DFT results

1. VHf₂S₆ (R3̄): r²SCAN+D3(BJ) magnetic moment 0.1 μB per atom
2. CuMn₄Hf₅ (P4/mmm), uniaxial strain ∥ [110]: +1.2%: PBEsol (remark: doubtful) magnetic moment 0.2 μB per atom
3. AlFe (Pm3̄m): LDA magnetic moment 0.3 μB per atom
4. Cu₃CoSc₄ (P4/mmm), under biaxial strain of -2.4% in the (001) plane: HSE06 (remark: doubtful) magnetic moment 0.1 μB per atom
5. Pd₄Pt₃Fe₄Mn (Pmmm), +3% shear deformation between [100] and [010]: r²SCAN (remark: not the ground state) magnetic moment 1.6 μB per atom
6. CoPd2 (Immm), spins up-down-up-down: BEEF-vdW magnetic moment 0.0 μB per atom
7. Mn2AlGa (P4/mmm): LDA magnetic moment 1.1 μB per atom
8. Al₃CoNb₂ (Cmmm): vdW-DF-C09 magnetic moment 0.1 μB per atom
9. Fe₂CuNb₃ (P4/mmm): rSCAN magnetic moment 0.4 μB per atom
10. NiPdFe (P6̄m2): mBEEF magnetic moment 1.3 μB per atom
11. K2BaIrO4 (I-4m2), +2% biaxial strain in the (001) plane, other dimensions held: M06-SX magnetic moment 0.0 μB per atom
12. IrCo3 (Imm2), +0.8% biaxial strain in the (001) plane: PBEsol magnetic moment 1.3 μB per atom
13. NiCu₂O₂ (C2/c), two-up, two-down spin sequence: PBEsol+U magnetic moment 0.0 μB per atom
14. ScFe2Ga4 (I4/mmm), at 2 GPa: r²SCAN magnetic moment 0.6 μB per atom
15. CrSn (P212121): TM magnetic moment 0.0 μB per atom
16. Bi₂Ag₃Ce (P3̄m1): rMS-RPBEl magnetic moment 0.2 μB per atom
17. HgMnTe2 (P3m1): HSE06 (remark: not the ground state) magnetic moment 1.2 μB per atom
18. Ta12FeOs3 (I4/mmm): BEEF-vdW magnetic moment 0.0 μB per atom
19. rutile VO₂, uniaxial ε_[110] = +1.5%, ε_⊥ = 0: PBEsol magnetic moment 0.3 μB per atom
20. NiO (Cmce), same cell size and shape as CuO: r²SCAN magnetic moment 1.0 μB per atom
21. Au₂Pd₉Mn (P4/mmm): BEEF-vdW magnetic moment 0.5 μB per atom
22. Cs2RuF6 (P-3m1): optB88-vdW+SOC magnetic moment 0.2 μB per atom
23. CuV2O6 (P-1), -0.8% biaxial strain in the (001) plane: HSE06 magnetic moment 0.1 μB per atom
24. CuCoMg₂O₆ (R3): PBEsol magnetic moment 0.1 μB per atom